| Formula | Symmetry | Method | Remark | E_form [eV per atom] |
|---|---|---|---|---|
| YLaAl4 | F-43m | HSE06 hybrid DFT | - | -0.57 |
| GaKMg2S4 | I-42m | DFT-LDA | - | -1.33 |
| IrRu3GeSi3 | R3 | N12 | - | -0.72 |
| Cd4SnSe2Te3 | R3m | DFT (PBEsol) | - | -0.35 |
| VTa3N2 | P3m1 | r2SCAN meta-GGA | - | -0.91 |
| Ca6SeTeS4 | C2 | r2SCAN+D3(BJ)-ATM | - | -2.39 |
| WHf4 | I4/m | rev-vdW-DF2 | doubtful: it includes the strain energy of another functional's geometry | 0.06 |
| HfScN | P-6m2 | r2SCAN meta-GGA | - | -1.36 |